{"compound": "LaLuO₃", "space_group": "R-3", "method": "DFT-r2SCAN", "static permittivity": 18.6, "measured": "LaLuO3 (perovskite, Pnma): static permittivity 22 (single crystal)"}